O vacancy in the vicinity of the a-SiO₂/a-HfO₂ interface, 5.4 Å into the amorphous SiO2 from interface 1, total charge 0, reaction: Si-Si + H2 → Si-H + H-Si / RPBE (remark: one path at one site in one model; not checked against measurements) / ΔEIS vs. neutral site + H₂(g): 0.05 eV / transition-state energy, ETS, with the bare neutral site and H₂ in the gas phase as the energy zero: 3.58 eV
an O vacancy near the interface of HfO2/SiO2 on Si(110), 0.5 Å into the amorphous SiO2 from interface 1, the upper (110) face of Si against SiO2, total charge 0, reaction: Si-Si + H2 → Si-H + H-Si / HISS (remark: one path at one site in one model; not checked against measurements) / ΔEIS vs. neutral site + H₂(g): 0.78 eV / transition-state energy, ETS, with the bare neutral site and H₂ in the gas phase as the energy zero: 2.20 eV / formation energy of the final state from the neutral site and gas-phase H₂: 0.02 eV
regular Al-O bonding site near the all-amorphous interface of Al₂O₃ on In₃GaZn₂O₈, 2.8 Å into the amorphous Al2O3 from interface 2, total charge 0, reaction: Al-O + H2 → Al-H + H-O / HSE (remark: one path at one site in one model; not checked against measurements) / ΔEIS vs. neutral site + H₂(g): 1.45 eV / transition-state energy, ETS, with the bare neutral site and H₂ in the gas phase as the energy zero: 2.01 eV
O vacancy near the nitrided SiO₂/4H-SiC interface (polar faces), 0.4 Å into the amorphous SiO2 from interface 1, the Si face, (0001), of 4H-SiC against nitrided SiO2, total charge 0, reaction: Si-Si + H2 → Si-H + H-Si / r2SCAN+rVV10 (remark: one path at one site in one model; may include a change elsewhere in the stack; not checked against measurements) / ΔEIS vs. neutral site + H₂(g): -0.07 eV / transition-state energy, ETS, with the bare neutral site and H₂ in the gas phase as the energy zero: 1.76 eV / formation energy of the final state from the neutral site and gas-phase H₂: -0.41 eV
an O vacancy near the interface of amorphous Al2O3 on amorphous InGaZnO4, 2.4 Å into the amorphous InGaZnO4 from interface 1, total charge 0, reaction: the O vacancy + H2 → 2 H on its cations / HISS (remark: one path at one site in one model; the reactants have a lower arrangement; not checked against measurements) / ΔEIS vs. neutral site + H₂(g): 1.04 eV
regular Si-O bonding site near the all-amorphous interface of SiO₂ on InGaZnO₄, 0.1 Å into the amorphous InGaZnO4 from interface 2, total charge 0, reaction: Si-O + H2 → Si-H + H-O / HSE (remark: one path at one site in one model; an end point may not be fully relaxed; the path dips below its start; not checked against measurements) / ΔEIS vs. neutral site + H₂(g): 0.33 eV
regular Ga-O bond near the interface of Al2O3 on GaN(0001), 0.1 Å into the amorphous Al2O3 from interface 1, the Ga face, (0001), of GaN against Al2O3, total charge 0, reaction: Ga-O + H2 → Ga-H + H-O / RPBE (remark: one path at one site in one model; not checked against measurements) / ΔEIS vs. neutral site + H₂(g): 1.32 eV / transition-state energy, ETS, with the bare neutral site and H₂ in the gas phase as the energy zero: 2.23 eV / formation energy of the final state from the neutral site and gas-phase H₂: 2.11 eV
regular Si-O bond near the interface of Si4O5N2 on Si(001), 0.7 Å into the Si from interface 1, total charge 0, reaction: Si-O + H2 → Si-H + H-O / r²SCAN (remark: one path at one site in one model; not checked against measurements) / ΔEIS vs. neutral site + H₂(g): 0.49 eV / transition-state energy, ETS, with the bare neutral site and H₂ in the gas phase as the energy zero: 1.71 eV / formation energy of the final state from the neutral site and gas-phase H₂: 0.46 eV
regular Si-N bond near the interface of nitrided SiO2 on Si(001), 1.5 Å into the amorphous SiO2 from interface 1, total charge 0, reaction: Si-N + H2 → Si-H + H-N / HSE (remark: one path at one site in one model; may include a change elsewhere in the stack; the reactants have a lower arrangement; not checked against measurements) / ΔEIS vs. neutral site + H₂(g): 0.44 eV
O vacancy in the vicinity of the a-In₃GaZn₂O₈/a-HfO₂ interface, 2.8 Å into the amorphous In3GaZn2O8 from interface 2, total charge 0, reaction: the O vacancy + H2 → 2 H on its cations / HSE (remark: one path at one site in one model; not checked against measurements) / ΔEIS vs. neutral site + H₂(g): 0.72 eV / transition-state energy, ETS, with the bare neutral site and H₂ in the gas phase as the energy zero: 1.40 eV / formation energy of the final state from the neutral site and gas-phase H₂: 0.26 eV
regular B-N bond near the interface of h-BN on monolayer MoS2, 1.8 Å into the h-BN from interface 1, total charge 0, reaction: among the atoms of B-N + H2, a step that breaks H-H and forms B-H and N-H / HISS (remark: one path at one site in one model; an end point may not be fully relaxed; may include a change elsewhere in the stack; not checked against measurements) / ΔEIS vs. neutral site + H₂(g): 0.98 eV / formation energy of the final state from the neutral site and gas-phase H₂: 2.22 eV
a regular Hf-O bond near the interface of amorphous HfO2 on amorphous InGaZn4O7, 0.9 Å into the amorphous HfO2 from interface 1, total charge 0, reaction: Hf-O + H2 → Hf-H + H-O / HISS (remark: one path at one site in one model; the reactants have a lower arrangement; not checked against measurements) / ΔEIS vs. neutral site + H₂(g): 1.09 eV